Within binary-encounter-Bethe (BEB) theory on G0W0 levels//ωB97X-D3(BJ), gaseous Hf(SH)2 (name: bis(sulfanyl)hafnium) (remark: not checked against measurements) is found to have a total electron impact ionisation cross-section at 50 eV of 14.4 Å², a total electron impact ionisation cross-section at 70 eV of 14.2 Å², a total electron impact ionisation cross-section at 100 eV of 13.1 Å², a total electron impact ionisation cross-section at 200 eV of 9.69 Å², a total electron impact ionisation cross-section at 500 eV of 5.40 Å² and a total electron impact ionisation cross-section at 1000 eV of 3.20 Å².
gaseous AlMe(dmae) (name: (2-dimethylaminoethoxo)(methyl)aluminium) was studied in binary-encounter-Bethe (BEB) theory on G0W0 levels//ωB97X-D3(BJ) (remark: not checked against measurements), where its total electron impact ionisation cross-section at 50 eV equals 21.0 Å², its total electron impact ionisation cross-section at 70 eV equals 22.1 Å², its total electron impact ionisation cross-section at 100 eV equals 21.4 Å², its total electron impact ionisation cross-section at 200 eV equals 16.8 Å², its total electron impact ionisation cross-section at 500 eV equals 9.83 Å² and its total electron impact ionisation cross-section at 1000 eV equals 5.94 Å².
gaseous HfEt(NMe2)2 (name: bis(dimethylamido)(ethyl)hafnium) was studied in binary-encounter-Bethe (BEB) theory on G0W0 levels//ωB97X-D3(BJ) (remark: not checked against measurements), where its total electron impact ionisation cross-section at 50 eV equals 28.9 Å², its total electron impact ionisation cross-section at 70 eV equals 30.0 Å², its total electron impact ionisation cross-section at 100 eV equals 28.8 Å², its total electron impact ionisation cross-section at 200 eV equals 22.4 Å², its total electron impact ionisation cross-section at 500 eV equals 13.0 Å² and its total electron impact ionisation cross-section at 1000 eV equals 7.84 Å².
gaseous HfF(OH)2 (name: fluorodihydroxohafnium) was studied in binary-encounter-Bethe (BEB) theory on G0W0 levels//ωB97X-D3(BJ) (remark: not checked against measurements), where its total electron impact ionisation cross-section at 50 eV equals 9.05 Å², its total electron impact ionisation cross-section at 70 eV equals 9.86 Å², its total electron impact ionisation cross-section at 100 eV equals 9.95 Å², its total electron impact ionisation cross-section at 200 eV equals 8.41 Å², its total electron impact ionisation cross-section at 500 eV equals 5.22 Å² and its total electron impact ionisation cross-section at 1000 eV equals 3.24 Å².
Within binary-encounter-Bethe (BEB) theory on G0W0 levels//ωB97X-D3(BJ), gaseous Rh(C5Me5)(CO) (name: carbonyl(pentamethylcyclopentadienyl)rhodium) (remark: not checked against measurements; a ground state's spin is unsure) is found to have a total electron impact ionisation cross-section at 50 eV of 36.0 Å², a total electron impact ionisation cross-section at 70 eV of 37.9 Å², a total electron impact ionisation cross-section at 100 eV of 36.8 Å², a total electron impact ionisation cross-section at 200 eV of 29.3 Å², a total electron impact ionisation cross-section at 500 eV of 17.3 Å² and a total electron impact ionisation cross-section at 1000 eV of 10.5 Å².
Within binary-encounter-Bethe (BEB) theory on G0W0 levels//ωB97X-D3(BJ), gaseous Mn(iPr-amd) (name: (N,N'-diisopropylacetamidinato)manganese) (remark: not checked against measurements) is found to have a total electron impact ionisation cross-section at 50 eV of 29.5 Å², a total electron impact ionisation cross-section at 70 eV of 31.1 Å², a total electron impact ionisation cross-section at 100 eV of 30.4 Å², a total electron impact ionisation cross-section at 200 eV of 24.4 Å², a total electron impact ionisation cross-section at 500 eV of 14.5 Å² and a total electron impact ionisation cross-section at 1000 eV of 8.87 Å².
gaseous Rh(MeCp)(C2H4) (name: (ethylene)(methylcyclopentadienyl)rhodium) was studied in binary-encounter-Bethe (BEB) theory on G0W0 levels//ωB97X-D3(BJ) (remark: not checked against measurements), where its total electron impact ionisation cross-section at 50 eV equals 28.0 Å², its total electron impact ionisation cross-section at 70 eV equals 29.1 Å², its total electron impact ionisation cross-section at 100 eV equals 28.1 Å², its total electron impact ionisation cross-section at 200 eV equals 22.2 Å², its total electron impact ionisation cross-section at 500 eV equals 13.0 Å² and its total electron impact ionisation cross-section at 1000 eV equals 7.88 Å².
Within binary-encounter-Bethe (BEB) theory on G0W0 levels//ωB97X-D3(BJ), gaseous Ir(C4H6) (name: (butadiene)iridium) (remark: not checked against measurements) is found to have a total electron impact ionisation cross-section at 50 eV of 18.9 Å², a total electron impact ionisation cross-section at 70 eV of 19.4 Å², a total electron impact ionisation cross-section at 100 eV of 18.5 Å², a total electron impact ionisation cross-section at 200 eV of 14.4 Å², a total electron impact ionisation cross-section at 500 eV of 8.39 Å² and a total electron impact ionisation cross-section at 1000 eV of 5.07 Å².
Within binary-encounter-Bethe (BEB) theory on G0W0 levels//ωB97X-D3(BJ), gaseous Mo(dmae)2 (name: bis(2-dimethylaminoethoxo)molybdenum) (remark: not checked against measurements; a ground state's spin is unsure) is found to have a total electron impact ionisation cross-section at 50 eV of 38.6 Å², a total electron impact ionisation cross-section at 70 eV of 40.7 Å², a total electron impact ionisation cross-section at 100 eV of 39.6 Å², a total electron impact ionisation cross-section at 200 eV of 31.5 Å², a total electron impact ionisation cross-section at 500 eV of 18.6 Å² and a total electron impact ionisation cross-section at 1000 eV of 11.3 Å².
gaseous IrCp(vtms)(CO) (name: carbonyl(cyclopentadienyl)(vinyltrimethylsilane)iridium) was studied in binary-encounter-Bethe (BEB) theory on G0W0 levels//ωB97X-D3(BJ) (remark: not checked against measurements), where its total electron impact ionisation cross-section at 50 eV equals 39.6 Å², its total electron impact ionisation cross-section at 70 eV equals 41.4 Å², its total electron impact ionisation cross-section at 100 eV equals 39.9 Å², its total electron impact ionisation cross-section at 200 eV equals 31.4 Å², its total electron impact ionisation cross-section at 500 eV equals 18.3 Å² and its total electron impact ionisation cross-section at 1000 eV equals 11.1 Å².